First-principles data

Q: What does r2SCAN+rVV10//rev-vdW-DF2 give for the reaction H2O* → OH* + H* on Mo(321) precovered with 1.2 C6H6 per nm² (1.67 nm² cell) (remark: the same calculation in rev-vdW-DF2 missed its lab check on clean surfaces' barriers; the clean surface's cell may differ in width)?
A: The coverage-induced shift of the transition-state energy from its clean-surface value, both relative to the gas phase is 0.03 eV.

Task: estimate the rev-vdW-DF2 result for the reaction Ru(dmbd)(CO)3* → Ru(dmbd)(CO)2* + CO* on Ru(10-15) precovered with 11.8 H per nm² (1.69 nm² cell, dmbd: 2,3-dimethylbutadiene) (remark: this method missed its lab check on clean surfaces' barriers; the clean surface was searched harder than the layer; it binds differently on the clean surface).
Answer: coverage-induced shift of the transition-state energy from its clean-surface value, both relative to the gas phase 2.19 eV

Task: estimate the RPBE//rev-vdW-DF2 result for the reaction Rh(CH2CHCHCH2)(Cp)* → Rh(Cp)* + CH2CHCHCH2* on Rh(211) precovered with 7.9 O per nm² (slab cell with a surface area of 1.78 nm²) (remark: the surface itself rearranges; the layer rearranges into a higher form than its reference, and a lower one may exist; only an estimate, as no saddle converged; it binds differently on the clean surface).
Answer: coverage-induced shift of the transition-state energy from its clean-surface value, both relative to the gas phase 2.16 eV

Task: estimate the optB88-vdW//rev-vdW-DF2 result for the reaction IrCp(CO)2* + O* → Ir(cyclo[CCHCHCHCH])(CO)2* + OH* on Ir(211) precovered with 7.7 O per nm² (slab cell with a surface area of 1.82 nm²) (remark: the same calculation in rev-vdW-DF2 missed its lab check on clean surfaces' barriers; the clean surface's cell may differ in width).
Answer: coverage-induced shift of the transition-state energy from its clean-surface value, both relative to the gas phase 2.90 eV

Task: estimate the rev-vdW-DF2 result for the reaction NiCp2* → Ni(Cp)* + (Cp)* on Ni/Si-terminated NiSi(111) precovered with 2.6 N(CH3)2 per nm² (1.54 nm² cell) (remark: this method missed its lab check on clean surfaces' barriers; only an estimate, as no saddle converged; the clean surface's value is doubtful).
Answer: coverage-induced shift of the transition-state energy from its clean-surface value, both relative to the gas phase 0.76 eV